Computed values

Crystal, Functional, Remark, Result
amorphous Ge36As29Se35, r2SCAN, a learned potential made the glass, static dielectric constant 14.3
non-crystalline Sb36Se50S14, r2SCAN+rVV10, a learned potential made the glass, volumetric mass density 4.959 g/cc; modulus of elasticity 21.4 GPa; average distance between bonded atoms 2.603 Å; formation energy E_f -0.158 eV per atom
non-crystalline 45.4HfO2·33.5TiO2·8.1Al2O3·13ZrO2, r2SCAN, a learned potential made the glass, static dielectric constant 20.1
non-crystalline 71HfO2·29BaO, r2SCAN, a learned potential made the glass, static dielectric constant 16.2
non-crystalline Ge5As13Sb21Te61, r2SCAN with HSE06's shift, a learned potential made the glass, real part of the refractive index at 1550 nm 4.915
non-crystalline 67In2O3·33Ga2O3, r2SCAN+rVV10, a learned potential made the glass, volumetric mass density 6.365 g/cc; modulus of elasticity 101 GPa; average cation coordination number 5.22; average distance between bonded atoms 2.080 Å; formation energy E_f -1.84 eV per atom
non-crystalline Sn5Sb20Te75, r2SCAN with HSE06's shift, a learned potential made the glass, real part of the refractive index at 1550 nm 5.157
non-crystalline 61B2O3·39Y2O3, r2SCAN+rVV10, a learned potential made the glass, volumetric mass density 3.666 g/cc; modulus of elasticity 81.8 GPa; average cation coordination number 4.62; average distance between bonded atoms 1.941 Å; formation energy E_f -3.13 eV per atom